Calculated properties

r2SCAN gives Ag6 Ca1 Ge4 Mg2 O12 in C2/m a 633 nm reflectivity contrast between light polarizations of 52 points, a ⟨ε2^inter⟩ (λ = 800–2500 nm) of 0.0, a volume-normalized absorption cross-section of a small spherical particle in water, averaged over λ = 700–1350 nm of 36.5 μm² per μm³ and a volume-normalized absorption cross-section of a small spherical particle in water, averaged over λ = 400–700 nm of 4.2 μm² per μm³.
r2SCAN gives Hf1 N1 in P63/mmc a 633 nm reflectivity contrast between light polarizations of 13 points.
r2SCAN gives O8 Sr1 Ta3 in Cmmm a 633 nm reflectivity contrast between light polarizations of 53 points, a ⟨ε2^inter⟩ (λ = 800–2500 nm) of 3.4, a volume-normalized absorption cross-section of a small spherical particle in water, averaged over λ = 700–1350 nm of 28.6 μm² per μm³ and a volume-normalized absorption cross-section of a small spherical particle in water, averaged over λ = 400–700 nm of 1.6 μm² per μm³.
r2SCAN predicts that Dy2 P1 S1 in R-3m has a 633 nm reflectivity contrast between light polarizations of 4 points, a ⟨ε2^inter⟩ (λ = 800–2500 nm) of 2.0, a volume-normalized absorption cross-section of a small spherical particle in water, averaged over λ = 700–1350 nm of 32.1 μm² per μm³ and a volume-normalized absorption cross-section of a small spherical particle in water, averaged over λ = 400–700 nm of 9.2 μm² per μm³.
r2SCAN gives Ca3 Nd1 O4 in R-3m a 633 nm reflectivity contrast between light polarizations of 16 points, a ⟨ε2^inter⟩ (λ = 800–2500 nm) of 0.0, a volume-normalized absorption cross-section of a small spherical particle in water, averaged over λ = 700–1350 nm of 31.5 μm² per μm³ and a volume-normalized absorption cross-section of a small spherical particle in water, averaged over λ = 400–700 nm of 13.5 μm² per μm³.
r2SCAN gives F1 H3 Y2 in Pn-3m a 633 nm reflectivity contrast between light polarizations of 0 points, a ⟨ε2^inter⟩ (λ = 800–2500 nm) of 2.0, a volume-normalized absorption cross-section of a small spherical particle in water, averaged over λ = 700–1350 nm of 19.9 μm² per μm³ and a volume-normalized absorption cross-section of a small spherical particle in water, averaged over λ = 400–700 nm of 25.9 μm² per μm³.
r2SCAN predicts that Cu1 Li1 Mn5 Te8 in P-42m (wavelength: 633, thickness: 10) has a 633 nm reflectivity contrast between light polarizations of 1 points, a volume-normalized absorption cross-section of a small spherical particle in water, averaged over λ = 400–700 nm of 8.1 μm² per μm³, a volume-normalized absorption cross-section of a small spherical particle in water, averaged over λ = 700–1350 nm of 26.9 μm² per μm³ and a ⟨ε2^inter⟩ (λ = 800–2500 nm) of 8.0.
r2SCAN gives CaY3O2N2 in I4/mmm a 633 nm reflectivity contrast between light polarizations of 1 points, a ⟨ε2^inter⟩ (λ = 800–2500 nm) of 2.2, a volume-normalized absorption cross-section of a small spherical particle in water, averaged over λ = 700–1350 nm of 43.7 μm² per μm³ and a volume-normalized absorption cross-section of a small spherical particle in water, averaged over λ = 400–700 nm of 5.4 μm² per μm³.
PBEsol gives Ba3Bi4O12 in Im-3m (wavelength: 633, thickness: 10) a 633 nm reflectivity contrast between light polarizations of 0 points, a volume-normalized absorption cross-section of a small spherical particle in water, averaged over λ = 400–700 nm of 11.3 μm² per μm³, a volume-normalized absorption cross-section of a small spherical particle in water, averaged over λ = 700–1350 nm of 25.2 μm² per μm³ and a ⟨ε2^inter⟩ (λ = 800–2500 nm) of 4.4.
r2SCAN gives In4 O6 Sr1 in Cmcm a 633 nm reflectivity contrast between light polarizations of 12 points, a ⟨ε2^inter⟩ (λ = 800–2500 nm) of 4.8, a volume-normalized absorption cross-section of a small spherical particle in water, averaged over λ = 700–1350 nm of 18.2 μm² per μm³ and a volume-normalized absorption cross-section of a small spherical particle in water, averaged over λ = 400–700 nm of 14.8 μm² per μm³.
r2SCAN gives Ga1 S2 in R3m (wavelength: 633, thickness: 10) a 633 nm reflectivity contrast between light polarizations of 0 points.
r2SCAN gives Bi3 Mg1 O8 Zn2 in P-1 a 633 nm reflectivity contrast between light polarizations of 6 points and a color coordinate difference a* − b* of -6.0.
r2SCAN predicts that Ag2 Al1 O2 in R-3m has a 633 nm reflectivity contrast between light polarizations of 22 points, a ⟨ε2^inter⟩ (λ = 800–2500 nm) of 0.0, a volume-normalized absorption cross-section of a small spherical particle in water, averaged over λ = 700–1350 nm of 23.1 μm² per μm³ and a volume-normalized absorption cross-section of a small spherical particle in water, averaged over λ = 400–700 nm of 10.8 μm² per μm³.
r2SCAN+rVV10 gives Bi2 F4 Hg2 O4 Ta1 in P21/c a 633 nm reflectivity contrast between light polarizations of 45 points.
r2SCAN predicts that Ca1 K1 O6 Ta2 in Pmn21 has a 633 nm reflectivity contrast between light polarizations of 5 points, a ⟨ε2^inter⟩ (λ = 800–2500 nm) of 0.7, a volume-normalized absorption cross-section of a small spherical particle in water, averaged over λ = 700–1350 nm of 42.7 μm² per μm³ and a volume-normalized absorption cross-section of a small spherical particle in water, averaged over λ = 400–700 nm of 3.0 μm² per μm³.
r2SCAN gives ordered K0.5Na0.5Au2 in F-43m a 633 nm reflectivity contrast between light polarizations of 0 points.